Q: What does TASK on r2SCAN geometries give for Al-doped SiGe (F-43m, 3.7×10²⁰ cm⁻³, 1.56% of Si sites substituted) (ordered-alloy model without spin-orbit coupling, periodic arrangement of neutral dopant atoms, undoped bulk r2SCAN cell dimensions) (remark: not checked against measurements)?
A: The energy of the conduction valley at L relative to the band edge (undoped host) is 0.541 eV and the change on doping in the energy of the conduction valley at L relative to the band edge is -0.001 eV.

Task: estimate the LAK on r2SCAN geometries result for Al-doped SiGe (F-43m, 2.2×10²⁰ cm⁻³, 0.926% of Ge sites substituted) (ordered-alloy model without spin-orbit coupling, periodic arrangement of neutral dopant atoms, undoped bulk r2SCAN cell dimensions) (remark: not checked against measurements).
Answer: energy of the conduction valley at L relative to the band edge (undoped host) 0.450 eV and change on doping in the energy of the conduction valley at L relative to the band edge 0.005 eV

Task: estimate the HSE06 on r2SCAN geometries result for Te-doped GaAs (F-43m, 8.1×10²⁰ cm⁻³, 3.7% of As sites substituted) (neutral dopants on a regular lattice, r2SCAN cell of the dopant-free crystal, SOC off) (remark: not checked against measurements).
Answer: energy of the conduction valley at L relative to the band edge (undoped host) 0.405 eV and change on doping in the energy of the conduction valley at L relative to the band edge -0.015 eV

Q: What does TASK on r2SCAN geometries give for Si-doped GaAs (F-43m, 3.4×10²⁰ cm⁻³, 1.56% of Ga sites substituted) (neutral dopants on a regular lattice, r2SCAN cell of the dopant-free crystal, SOC off) (remark: not checked against measurements)?
A: The energy of the conduction valley at L relative to the band edge (undoped host) is 0.338 eV and the change on doping in the energy of the conduction valley at L relative to the band edge is -0.003 eV.

Task: estimate the r2SCAN meta-GGA result for C-doped SiGe (F-43m, 7.3×10²⁰ cm⁻³, 3.12% of Ge sites substituted) (ordered-alloy model without spin-orbit coupling, periodic arrangement of neutral dopant atoms, undoped bulk r2SCAN cell dimensions) (remark: not checked against measurements).
Answer: energy of the conduction valley at L relative to the band edge (undoped host) 0.421 eV and change on doping in the energy of the conduction valley at L relative to the band edge -0.029 eV

Task: estimate the r2SCAN meta-GGA result for P-doped SiGe (F-43m, 7.3×10²⁰ cm⁻³, 3.12% of Ge sites substituted) (ordered-alloy model without spin-orbit coupling, periodic arrangement of neutral dopant atoms, undoped bulk r2SCAN cell dimensions) (remark: not checked against measurements).
Answer: energy of the conduction valley at L relative to the band edge (undoped host) 0.421 eV and change on doping in the energy of the conduction valley at L relative to the band edge 0.007 eV

Q: What does LAK on r2SCAN geometries give for Bi-doped SiGe (F-43m, 3.7×10²⁰ cm⁻³, 1.56% of Si sites substituted) (ordered-alloy model without spin-orbit coupling, periodic arrangement of neutral dopant atoms, undoped bulk r2SCAN cell dimensions) (remark: not checked against measurements)?
A: The energy of the conduction valley at L relative to the band edge (undoped host) is 0.451 eV and the change on doping in the energy of the conduction valley at L relative to the band edge is -0.051 eV.

Q: What does TASK on r2SCAN geometries give for Sb-doped SiGe (F-43m, 6.25% of Ge sites substituted, 1.5×10²¹ cm⁻³) (ordered-alloy model without spin-orbit coupling, periodic arrangement of neutral dopant atoms, undoped bulk r2SCAN cell dimensions) (remark: not checked against measurements)?
A: The energy of the conduction valley at L relative to the band edge (undoped host) is 0.541 eV and the change on doping in the energy of the conduction valley at L relative to the band edge is 0.040 eV.

Task: estimate the TASK on r2SCAN geometries result for Sb-doped SiGe (F-43m, 3.7×10²⁰ cm⁻³, 1.56% of Si sites substituted) (ordered-alloy model without spin-orbit coupling, periodic arrangement of neutral dopant atoms, undoped bulk r2SCAN cell dimensions) (remark: not checked against measurements).
Answer: energy of the conduction valley at L relative to the band edge (undoped host) 0.541 eV and change on doping in the energy of the conduction valley at L relative to the band edge -0.004 eV

Task: estimate the TASK on r2SCAN geometries result for Si-doped GaAs (F-43m, 8.1×10²⁰ cm⁻³, 3.7% of As sites substituted) (neutral dopants on a regular lattice, r2SCAN cell of the dopant-free crystal, SOC off) (remark: not checked against measurements).
Answer: energy of the conduction valley at L relative to the band edge (undoped host) 0.337 eV and change on doping in the energy of the conduction valley at L relative to the band edge -0.024 eV

Q: What does LAK on r2SCAN geometries give for S-doped GaAs (F-43m, 8.1×10²⁰ cm⁻³, 3.7% of As sites substituted) (neutral dopants on a regular lattice, r2SCAN cell of the dopant-free crystal, SOC off) (remark: not checked against measurements)?
A: The energy of the conduction valley at L relative to the band edge (undoped host) is 0.272 eV and the change on doping in the energy of the conduction valley at L relative to the band edge is 0.150 eV.

Task: estimate the HSE06 on r2SCAN geometries result for Ga-doped SiGe (F-43m, 6.25% of Ge sites substituted, 1.5×10²¹ cm⁻³) (ordered-alloy model without spin-orbit coupling, periodic arrangement of neutral dopant atoms, undoped bulk r2SCAN cell dimensions) (remark: not checked against measurements).
Answer: energy of the conduction valley at L relative to the band edge (undoped host) 0.426 eV and change on doping in the energy of the conduction valley at L relative to the band edge 0.033 eV

Q: What does TASK on r2SCAN geometries give for O-doped GaAs (F-43m, 6.25% of As sites substituted, 1.4×10²¹ cm⁻³) (neutral dopants on a regular lattice, r2SCAN cell of the dopant-free crystal, SOC off) (remark: not checked against measurements; its carriers are neither clearly free nor bound)?
A: The energy of the conduction valley at L relative to the band edge (undoped host) is 0.340 eV.

Task: estimate the TASK on r2SCAN geometries result for Si-doped GaAs (F-43m, 3.4×10²⁰ cm⁻³, 1.56% of As sites substituted) (neutral dopants on a regular lattice, r2SCAN cell of the dopant-free crystal, SOC off) (remark: not checked against measurements).
Answer: energy of the conduction valley at L relative to the band edge (undoped host) 0.338 eV and change on doping in the energy of the conduction valley at L relative to the band edge -0.017 eV

Task: estimate the HSE06 on r2SCAN geometries result for GaAs (F-43m) with Ge on 3.12% of the Ga sites (6.9×10²⁰ cm⁻³) (periodic array of neutral dopants, at the undoped r2SCAN lattice, no spin-orbit coupling) (remark: not checked against measurements).
Answer: energy of the conduction valley at L relative to the band edge (undoped host) 0.411 eV and change on doping in the energy of the conduction valley at L relative to the band edge 0.182 eV

Task: estimate the r2SCAN meta-GGA result for B-doped SiGe (F-43m, 8.7×10²⁰ cm⁻³, 3.7% of Ge sites substituted) (ordered-alloy model without spin-orbit coupling, periodic arrangement of neutral dopant atoms, undoped bulk r2SCAN cell dimensions) (remark: not checked against measurements).
Answer: energy of the conduction valley at L relative to the band edge (undoped host) 0.421 eV and change on doping in the energy of the conduction valley at L relative to the band edge -0.020 eV